compound  space group  system  theory  remark  result  measured
ordered YSc0.5In0.5N2  #8  -  GGA-PBE  -  reciprocal of the direction-averaged inverse hole effective mass 0.552 m0  -
wurtzite aluminium antimonide  #186  -1.5% (0001) biaxial strain  GLLB-SC  -  reciprocal of the direction-averaged inverse hole effective mass 0.265 m0  unstrained AlSb (F-43m): hole mass 0.4 m_e
PbGeO2  Cmc21  -  DFT-LDA  doubtful  reciprocal of the direction-averaged inverse hole effective mass 2.117 m0  -
Ca2H3PO6  #189  +2.4% axial strain in the [0001] direction  DFT-LDA  doubtful  reciprocal of the direction-averaged inverse hole effective mass 1.292 m0  -
YGa2N3  Cm  -  GGA-PBEsol  -  reciprocal of the direction-averaged inverse hole effective mass 2.381 m0  -
ZnSnO2  #99  -  DFT-LDA  doubtful  reciprocal of the direction-averaged inverse hole effective mass 1.074 m0  -
Sc2AgCuCl8  #81  +3% (110) biaxial strain  GGA-PBE  doubtful  reciprocal of the direction-averaged inverse hole effective mass 7.468 m0  -
barium titanium oxide  #221  in the PbTiO3 lattice  GGA-PBE  doubtful  reciprocal of the direction-averaged inverse hole effective mass 1.174 m0  -
ordered In0.5Al0.5Sb  #8  -  GGA-PBE  -  reciprocal of the direction-averaged inverse hole effective mass 0.103 m0  -
WSeTe  -  sheet  GGA-PBEsol  -  reciprocal of the direction-averaged inverse hole effective mass 0.444 m0  -
Sn4Se5S3  Cm  +2% biaxial strain in the (010) plane, other dimensions held  r²SCAN  doubtful  reciprocal of the direction-averaged inverse hole effective mass 0.722 m0  -
Ba4PbSn5O15  P4/mmm  +2.25% shear strain between [100] and [001]  LAK  doubtful  reciprocal of the direction-averaged inverse hole effective mass 1.303 m0  -
zirconium(IV) sulfide  #186  -  optB86b-vdW  -  reciprocal of the direction-averaged inverse hole effective mass 0.863 m0  -
K2SeOF4  #63  -  r²SCAN  -  reciprocal of the direction-averaged inverse hole effective mass 6.440 m0  -
NBT  #99  +1% (001) biaxial strain  DFT-LDA  doubtful  reciprocal of the direction-averaged inverse hole effective mass 1.556 m0  -
Sc4SiO8  #12  at 1.5 GPa  r²SCAN  -  reciprocal of the direction-averaged inverse hole effective mass 1.929 m0  -
tin(IV) sulfide  -  two-dimensional (2D) nanosheet, under an in-plane biaxial strain of +1.5%  GGA-PBEsol  -  reciprocal of the direction-averaged inverse hole effective mass 0.471 m0; strain energy Es 4.606 meV atom⁻¹; mean in-plane 2D stress (positive = tensile) 1.287 N/m  -
Li8GeO6  #185  +1% axial strain in the [1-100] direction  GGA-PBEsol  -  reciprocal of the direction-averaged inverse hole effective mass 2.201 m0; strain energy Es 0.341 meV atom⁻¹; σ (uniaxial, tension positive) 1.198 GPa  -
wurtzite MgO  P63mc  on the lattice of ZnO  PBE+D3(BJ)  -  reciprocal of the direction-averaged inverse hole effective mass 1.074 m0  -
CaFCl  P63/mmc  +1.5% uniaxial strain along [1-100], other dimensions held  PBE+D3  -  reciprocal of the direction-averaged inverse hole effective mass 1.422 m0  -
ordered Mg0.8Zn0.2O  #166  -  vdW-DF  -  reciprocal of the direction-averaged inverse hole effective mass 1.212 m0  -
ordered Hg0.5Mg0.5S  #156  -  revPBE  -  reciprocal of the direction-averaged inverse hole effective mass 0.356 m0  -
Al6P5N  #157  -  GGA-PBE  -  reciprocal of the direction-averaged inverse hole effective mass 0.435 m0; Voigt–Reuss–Hill shear modulus 50.30 GPa; polycrystalline Young's modulus (Hill) 127.2 GPa; elastic tensor component C11 163.5 GPa; elastic tensor component C12 61.02 GPa  -
ordered Ge0.1Si0.9  #8  -  GFN1-xTB (tight binding)  -  reciprocal of the direction-averaged inverse hole effective mass 0.282 m0  -
columbite-type calcium metaniobate  -  +0.75% (001) biaxial strain  DFT-LDA  doubtful  reciprocal of the direction-averaged inverse hole effective mass 2.157 m0  -
BeHg2Mg2Te5  R3m  -  PBEsol+D3(BJ)  -  reciprocal of the direction-averaged inverse hole effective mass 0.200 m0  -
BaPbHfZrO6  #47  -  GGA-PBEsol  doubtful  reciprocal of the direction-averaged inverse hole effective mass 0.555 m0  -
CdZnSnO4  Pmma  -  GGA-PBE  doubtful  reciprocal of the direction-averaged inverse hole effective mass 3.247 m0  -
ordered MgSn0.5Si0.5O3  #146  -  mBJ  -  reciprocal of the direction-averaged inverse hole effective mass 2.610 m0  -
InVN2Cl2  #8  -  PBE+rVV10L  doubtful  reciprocal of the direction-averaged inverse hole effective mass 2.530 m0  -
KLiO8I2  R-3m  -  GGA-PBE  doubtful  reciprocal of the direction-averaged inverse hole effective mass 2.927 m0  -
Ga3AlP4  R3m  at 4.5 GPa  GGA-PBE  -  reciprocal of the direction-averaged inverse hole effective mass 0.277 m0  -